DFT results

We ran r2SCAN-D4//ωB97X-D3(BJ) on the gas-phase oxidative addition Ru(cod)(CO)2 + NH3 → RuH(NH2)(cod)(CO)2 (cod: 1,5-cyclooctadiene) (remark: the same calculation in ωB97M-V missed its lab check on activation energies) and found that its activation enthalpy at 298 K relative to the separated reactants on the singlet surface is 79.4 kJ mol⁻¹. When the gas-phase conversion of SiCl4 to SiCl3NHNH2 via protonolysis by N2H4 with release of HCl is calculated with CCSD(T)//ωB97X-D3(BJ) (remark: the same calculation in ωB97M-V missed its lab check on activation energies), the activation enthalpy at 298 K relative to the separated reactants on the singlet surface is 59.7 kJ mol⁻¹.